When orthorhombic Ti3SeS (space group Cmcm) (same cell size and shape as Zr3SeS) is calculated with r2SCAN meta-GGA, the computed bandgap is 0.00 eV. When trigonal Ga2AlBAs4 (space group P3m1) is calculated with DFT (PBEsol), the computed bandgap is 0.00 eV. We ran mBEEF on triclinic Sc4La3BiO12 (space group P1) (+2% biaxial (001) strain at constant perpendicular cell length) and found that its computed bandgap is 3.86 eV. We ran HSE06 hybrid DFT on tetragonal CuAgB2S4 (space group I-4) (+2.4% biaxial (100) strain at constant perpendicular cell length) and found that its computed bandgap is 3.03 eV. We ran r2SCAN meta-GGA on AgBaF3 (space group Pm-3m) and found that its computed bandgap is 0.66 eV. We ran HSE06 hybrid DFT on orthorhombic Sc2Ni3Rh3B4 (space group Cmmm) and found that its computed bandgap is 0.00 eV. We ran rSCAN on cubic HfScZn2 (space group Fm-3m) (same cell size and shape as HfTiZn2) and found that its computed bandgap is 0.00 eV. When rhombohedral PbSnSSe (space group R3m) (-3% biaxial (0001) strain at constant perpendicular cell length) is calculated with HSE06 hybrid DFT, the computed bandgap is 0.00 eV.